Task: estimate the PBE+D3(BJ) result for ZrS2 (P63/mmc).
Answer: relative total energy (Fm3̄m phase taken as zero) -42.26 meV atom⁻¹

Task: estimate the PBEsol result for ordered BaZr₀.₅Ti₀.₅O₃ (No. 225) (started as R3m).
Answer: relative total energy (Fm3̄m phase taken as zero) 0.00 meV atom⁻¹

Task: estimate the PBE result for Cu₂Te (No. 44).
Answer: relative total energy (Fm3̄m phase taken as zero) 3.51 meV atom⁻¹

Q: What does r²SCAN+D3(BJ)-ATM give for Ba2BiTaO6 (C2/m)?
A: The relative total energy (Fm3̄m phase taken as zero) is -16.22 meV atom⁻¹.

Task: estimate the r²SCAN+D3(BJ) result for TaAlBa₂O₆ (No. 225) (started as C2/m).
Answer: relative total energy (Fm3̄m phase taken as zero) 0.01 meV atom⁻¹, Voigt-Reuss-Hill Poisson ratio ν_VRH 0.250, polycrystalline longitudinal sound velocity 6.549 km/s, polycrystalline transverse sound velocity 3.782 km/s and Debye temperature derived from elastic moduli 537.7 K

Task: estimate the r2SCAN result for BiBa₂SbO₆ (No. 12).
Answer: relative total energy (Fm3̄m phase taken as zero) -7.82 meV atom⁻¹

Q: What does rigid-ion Morse (force field) give for BaSrZr2O6 (P4/mmm)?
A: The relative total energy (Fm3̄m phase taken as zero) is -1.76 meV atom⁻¹.

Task: estimate the SCAN result for CuAl₂ (No. 123) (remark: doubtful: it includes the strain energy of another functional's geometry).
Answer: relative total energy (Fm3̄m phase taken as zero) 156.9 meV atom⁻¹